DFT results

| formula | theory | remark | 0 K bond dissociation energy [eV] |
|---|---|---|---|
| the gas-phase dissociation AlMe2(NEtMe) → AlMe2 + NEtMe | PBE0-D3(BJ)//ωB97X-D3(BJ) | not checked against measurements | 3.81 |
| the gas-phase dissociation Ti(SMe)4 → Ti(SMe)3 + SMe | PBE0-D3(BJ)//ωB97X-D3(BJ) | not checked against measurements | 2.94 |